| Formula | Symmetry | Case | Functional | Remark | Result |
|---|---|---|---|---|---|
| NiAg8 | I4/mmm, #139 | (110) surface plane, 6.0-Å-thick slab | DFT (r2SCAN) | - | surface energy γ 1.0 J/m^2 |
| CdZn3STe3 | Pmm2, #25 | neutral vacant cadmium site, 32-atom supercell, elemental reference states | MS-B86bl | doubtful: it includes the strain energy of another functional's geometry | formation energy E_f 2.1 eV |
| SiGe5O12 | Cm, #8 | - | MACE-MPA-0 (machine-learned potential) | - | highest Gamma-point phonon wavenumber of the calculated cell 1028 cm^-1 |
| CuMoO4 | C2/c | - | DFT (PBEsol) | - | cell parameter a 10.44 Å; lattice parameter c 4.670 Å; calculated density 5.332 g/cm^3; average nearest-neighbor distance 1.835 Å; lattice angle β of the conventional cell 114.1 deg; average distance between Cu and its 4 nearest neighbours 1.927 Å |
| Hf2MoPb | P4/mmm, #123 | - | PBEsol+DMFT | - | maximum PM-phase persistent d-shell moment 0.030 Bohr magnetons; maximum instantaneous local moment of a d shell 1.658 Bohr magnetons; quasiparticle mass enhancement 1.024 |
| ScGeTaO6 | P4_2nm, #102 | - | SevenNet-0 (machine-learned potential) | - | enthalpy of formation -2.7 eV per atom |
| AgCdPS4 | C2, #5 | - | HSE12 | - | theoretical band gap 3.5 eV |
| Co2NiCuAl4 | Amm2, #38 | - | TM | - | DOS near E_F (about ±0.4 eV) 0.490 states/eV per atom |
| ScNi7 | P-6m2 | Zn substituting for Ni (site 3 of 3), 1 in 21 | DFT (r2SCAN) | - | DOS near E_F (about ±0.4 eV) 1.012 states/eV per atom; degree of spin polarisation around E_F -62.91 %; total spin moment m_s of the cell 8.536 Bohr magnetons; largest on-site spin moment 0.720 Bohr magnetons |
| Fr3KBr2Cl2 | Cmmm, #65 | - | DFT-LDA | - | m_e* 0.35 m₀ |
| SrLa2ZrO6 | R3, #146 | neutral antisite strontium on the lanthanum sublattice (site 1 of 2), 70-atom supercell, elemental reference states | hybrid DFT (HSE06) | doubtful: it includes the strain energy of another functional's geometry | formation energy E_f 4.8 eV |
| TaMo2B2 | P4/mbm, #127 | (100) surface plane, 9.1-Å-thick slab | DFT (r2SCAN) | - | vacuum work function 4.5 eV |
| ordered Mg0.6Zn0.4 | C2/m, #12 | aluminum substitutional on zinc, site fraction 1/12 | DFT (r2SCAN) | - | substitutional energy 0.3 eV |
| YHOSe | P2_1/m, #11 | (100) surface plane, 10.3-Å-thick slab | HISS | - | theoretical direct band gap 4.014 eV |
| Zr3PtCu2Al3 | P31m, #157 | - | r2SCAN+SOC | - | DOS near E_F (about ±0.4 eV) 0.490 states/eV per atom |
| Pt3Pd2Zn4 | P-3m1 | (10-10) surface, 11.1 Å film | DFT (r2SCAN) | - | vacuum work function 4.8 eV |
| ZrV7C4S4 | P-3m1, #164 | middle dopant pair | MACE-MPA-0 (machine-learned potential) | - | energy change ΔE on forming the pair from isolated defects 0.291 eV |
| Mg5ZnO6 | Pmmm | N substituting for O (site 3 of 4), 1 in 24 | PBEsol+SOC | - | total spin moment m_s of the cell 0.999 Bohr magnetons; largest on-site spin moment 0.314 Bohr magnetons; magnitude of the largest atomic orbital magnetic moment 0.010 Bohr magnetons |
| NbSeTe | R3m, #160 | 2D sheet, number of layers: 1 | HSE06+D3(BJ) | doubtful: it includes the strain energy of another functional's geometry | enthalpy of formation -0.5 eV per atom |
| NaGaO2 | I-42d, #122 | (110) surface plane, 3.7-Å-thick slab | hybrid DFT (HSE06) | - | theoretical direct band gap 4.617 eV |
| Ca2SCl2 | P-3m1, #164 | - | HISS | - | theoretical band gap 5.4 eV |
| PrBi2O4I | P4/mmm, #123 | neutral antisite bismuth on the iodine sublattice, supercell of 32 atoms | HISS | - | total spin moment m_s of the cell 6.002 Bohr magnetons; largest on-site spin moment 1.910 Bohr magnetons |
| Ge2Si | I41/amd | (101) surface, 7.7 Å film, hydrogen-capped | DFT-LDA | - | ionisation energy 4.6 eV |
| Mo2Ru5 | R-3m | - | vdW-DF3-opt1 | - | DOS near E_F (about ±0.2 eV) 1.170 states/eV per atom |